DFT results

Crystal & Case & Method & Remark & ⁶⁷Zn quadrupolar coupling constant C_Q [MHz] \\
\hline
amorphous InGaZnO4 (cooled at 270 K/ps) & Zn atom (bonded to 4 O; 3.71 Å from the defect) at an O vacancy holding two H (charge 0; as two H on metals; the missing O was bonded to 3 Zn; nearest metals Zn at 1.6 Å, Zn at 2.1 Å, Zn at 2.3 Å, Zn at 3.1 Å and In at 3.7 Å) & HSE06 on r2SCAN geometries & such values missed their lab check; a learned potential made the glass & -27.1 \\